Computed values

According to DFT (PBEsol), ordered C-for-P substitution (1 per 8 P sites) in InP (indium(III) phosphide) (F-43m) (In<sub>8</sub>P<sub>7</sub>C (F-43m), uncharged cell, pure shear stress on (111) along [11-2], other stresses zero) has a true shear stress (at 21% shear strain) of 3.22 GPa, a true shear stress (at 24.5% shear strain) of 3.46 GPa, a true shear stress (at 28% shear strain) of 3.62 GPa, a true shear stress (at 31.5% shear strain) of 3.66 GPa, a true shear stress (at 33.2% shear strain) of 3.61 GPa and a true shear stress (at 35% shear strain) of 3.47 GPa.

At the optB88-vdW//rev-vdW-DF2 level, the dissociation of adsorbed CH<sub>3</sub>CHCH<sub>3</sub> into adsorbed CH<sub>3</sub>CCH<sub>3</sub> and H on Ni/Si-terminated NiSi(010) (b < a < c setting) (remark: not checked against measurements) shows a reaction energy (each species adsorbed separately) of 0.00 eV.